First-principles data

| compound | space group | case | theory | remark | result |
|---|---|---|---|---|---|
| titanium diboride | P6/mmm | Ga_B, chemical-potential range limited by precipitation of the pure elements or by vacancies forming spontaneously, without other compounds as competing phases | PBEsol on r2SCAN geometries | not checked against measurements; may not be converged with the cell's size | solution energy of Ga under Ti-rich conditions, relative to bulk Ga 2.42 eV; solution energy of Ga under B-rich conditions, relative to bulk Ga 4.11 eV |
| Ga2O3 in non-crystalline form | - | one triplet O2 molecule, most stable location in one simulation box, center-to-nearest-atom distance in undisturbed glass: 2.59 Å, shortest O···O contact: 2.58 Å | r2SCAN on r2SCAN+rVV10 geometries | not checked against measurements; a learned potential made the glass; the search can miss sites where the gas takes an electron or reacts | ΔE_sol (free gas → dissolved state, negative if exothermic) 0.27 eV |
| divanadium nitride | P-31m | Si_N, most favorable crystallographically distinct site | optB86b-vdW on r2SCAN geometries | not checked against measurements | solution energy of Si relative to bulk Si and N2 5.65 eV |
| nickel monoaluminide | Pm-3m | Re_Ni, chemical-potential range limited by precipitation of the pure elements or by vacancies forming spontaneously, without other compounds as competing phases | optB86b-vdW on r2SCAN geometries | not checked against measurements | solution energy of Re under Ni-rich conditions, relative to bulk Re 1.42 eV; solution energy of Re under Al-rich conditions, relative to bulk Re 0.35 eV |